First-principles data

Formula & Theory & Remark & Result \\
\hline
zinc-blende ZnTe(110) on a pyrochlore Gd2Ti2O7(110) substrate & r²SCAN+rVV10 & - & work per unit area to separate the interface into two free surfaces 0.402 J m-2; shortest distance across the interface 1.99 Å; interface dipole potential 1.38 eV \\
SiO2(001) (P41212) on a monoclinic ScNbO4(010) substrate & r²SCAN+rVV10 & - & work per unit area to separate the interface into two free surfaces 2.69 J m-2; shortest distance across the interface 1.66 Å; interface dipole potential 2.37 eV \\
I41/amd CaCrO4(110) on I41/amd GdVO4(110), fit 2 & r²SCAN+rVV10 & - & work per unit area to separate the interface into two free surfaces 1.73 J m-2; shortest distance across the interface 2.31 Å; interface dipole potential -0.483 eV \\
hexagonal La(0001) on a hexagonal CuS(0001) substrate & r²SCAN+rVV10 & - & work per unit area to separate the interface into two free surfaces 4.56 J m-2; shortest distance across the interface 2.83 Å; Φ(film) − Φ(substrate) -0.378 eV \\
Pt(001) on Nb2O5(100) (B-type pentoxide structure) & r²SCAN+rVV10 & this method failed a lab check: a work of adhesion's change between two substrates & reversible work per unit area to separate the interface into two free surfaces 1.16 J m-2; metal–substrate work of adhesion Wa (not exceeding 2σ_metal) 1.16 J m-2; Young–Dupré contact angle 122 deg \\
rhombohedral NiCl2(0001) on a monoclinic NiPS3(001) substrate & r²SCAN+rVV10 & - & work per unit area to separate the interface into two free surfaces 0.282 J m-2; shortest distance across the interface 3.69 Å; interface dipole potential -0.0507 eV \\
R-3m CuAlO2(01-12) on F-43m CdTe(100) & r²SCAN+rVV10 & - & work per unit area to separate the interface into two free surfaces 0.412 J m-2; shortest distance across the interface 2.39 Å; interface dipole potential -0.498 eV \\
hexagonal BeO(10-10) on a cubic LiI(110) substrate, coincidence cell 4 & r²SCAN+rVV10 & - & work per unit area to separate the interface into two free surfaces 0.707 J m-2; shortest distance across the interface 1.92 Å; interface dipole potential -0.708 eV \\